Calculations on fluorite-type CoSi2 (space group Fm-3m) (+1% biaxial strain in the (111) plane) with GGA-PBEsol yield an intrinsic resistivity at 300 K of 9.6 uOhm cm. When unstrained CoSi2 (Fm-3m) is measured, the resistivity is 15 μΩ cm (single crystal, 298 K, high residual resistivity from defects). Calculations on SrCaPd2Si2 (space group P4mm) with GGA-PBEsol yield an intrinsic resistivity at 300 K of 36.7 uOhm cm. With GGA-PBEsol, we obtain for Sc₄P₃Se (space group I4/mmm) an intrinsic resistivity at 300 K of 14.4 uOhm cm. With GGA-PBEsol, we obtain for NbRh₂Cu (space group P4/mmm) (on the lattice of ZrRh2Cu) an intrinsic resistivity at 300 K of 14.3 uOhm cm. With GGA-PBEsol, we obtain for CaRuPtSi2 (space group I-4m2) an intrinsic resistivity at 300 K of 12.3 uOhm cm. Calculations on LaCoAl₅ (space group P4/mmm) with r²SCAN yield an intrinsic resistivity at 300 K of 13.6 uOhm cm. Calculations on W5Mo (space group P4/mmm) (on the lattice of Nb5Mo) with r²SCAN yield an intrinsic resistivity at 300 K of 9.1 uOhm cm. Calculations on TiCu₂Ga (space group Fm-3m) (on the lattice of TiCu2Al) with GGA-PBEsol yield an intrinsic resistivity at 300 K of 19.9 uOhm cm. With r²SCAN, we obtain for MnP-type nickel monosilicide (+0.75% uniaxial strain along [010]) an intrinsic resistivity at 300 K of 8.9 uOhm cm. In experiments on unstrained NiSi (Pnma), the resistivity is 14 μΩ cm. Calculations on ordered Hf₀.₅Ti₀.₅Rh₃ (space group P4/mmm) with GGA-PBEsol yield an intrinsic resistivity at 300 K of 13.6 uOhm cm. With GGA-PBEsol, we obtain for La₂CuSi₃ (space group P-6m2) an intrinsic resistivity at 300 K of 41.8 uOhm cm. Calculations on HfTaNbMo3 (space group Cmm2) (on the lattice of TiTaNbMo3) with GGA-PBEsol yield an intrinsic resistivity at 300 K of 10.7 uOhm cm.